Simulation summary

Cd5B3O9Cl in Cm, point defect V_Cd^0 (next to 2 Cl and 4 O), periodic cell with 36 atoms / HSE06 / calculated maximum bandgap in the neighbourhood of the Fermi energy 3.157 eV / calculated energy separation between the highest filled and lowest empty states 0.062 eV / M_tot per cell 2 Bohr magnetons / maximum site-projected spin moment 0.192 Bohr magnetons